First-principles data

r²SCAN ΔSCF on r²SCAN+rVV10 geometries gives a Cl atom (bonded to 2 Hf of the surface) of reacted BCl3 (split into BCl2 (on Hf and O) and Cl (on Hf)) on clean (001)-oriented monoclinic HfO₂ surface (adsorbate coverage of 0.95 per nm²) (remark: its lab check passed, but had no case like this; the surface is metastable, as it has a lower form; other products may be lower) a core-level Cl 2p3/2 binding energy (from the vacuum level of the adsorbate-free surface, calibrated to one measured line) of 204.18 eV. RPBE ΔSCF on r²SCAN+rVV10 geometries gives a Cl atom (bonded to 3 Ru of the surface; one of 3 alike) of the adsorbed product of the step TiCl2* → TiCl* + Cl* (earlier: TiCl4 dissociates at its bond to Cl, then the fragment gives Cl to the face) on bare Ru(0001) slab (adsorbate coverage of 0.99 per nm²) (remark: its lab check passed, but had no case like this; the product may have lower forms) a core-level Cl 2p3/2 binding energy (from the Fermi level, calibrated to one measured line) of 198.94 eV. HSE06 ΔSCF on r²SCAN+rVV10 geometries predicts that a Cl atom (in ClF, which has no bond to the surface; bonded to F) of reacted ClF3 (split into ClF (with no bond to the surface), CH3F (with CH3 from the slab, with no bond to the surface) and F (on Si)) on amorphous SiO₂ bearing 4.1 silicon-bound CH₃ groups per square nanometer (adsorbate coverage of 0.69 per nm²) (remark: its lab check passed, but had no case like this; one small patch, and a learned potential made the glass; other products may be lower; less sure, as electrons probably drifted into a level that the hole pulls down; a charge-transfer final state, so the main line may lie higher) has a core-level Cl 2p3/2 binding energy (from the vacuum level of the adsorbate-free surface, calibrated to one measured line) of 207.14 eV. HSE06 ΔSCF on r²SCAN+rVV10 geometries predicts that a Cl atom (in BCl2; bonded to B; Cl-B 1.75 Å) of reacted BCl3 (split into BCl2 (on O) and Cl (on Al)) on amorphous Al₂O₃ with 7.2 F atoms/nm² (adsorbate coverage of 0.90 per nm²) (remark: its lab check passed, but had no case like this; one small patch, and a learned potential made the glass; the surface is metastable, as it has a lower form; other products may be lower) has a core-level Cl 2p3/2 binding energy (from the vacuum level of the adsorbate-free surface, calibrated to one measured line) of 205.96 eV. r²SCAN ΔSCF on r²SCAN+rVV10 geometries gives a Cl atom (bonded to B, and to Si of the surface; one of 3 alike) of intact adsorbed BCl3 on bare β-Si3N4(0001) (coverage 0.67 per nm²) (remark: its lab check passed, but had no case like this; the surface is metastable, as it has a lower form; at best metastable, as a reacted form is lower) a core-level Cl 2p3/2 binding energy (from the vacuum level of the adsorbate-free surface, calibrated to one measured line) of 206.71 eV.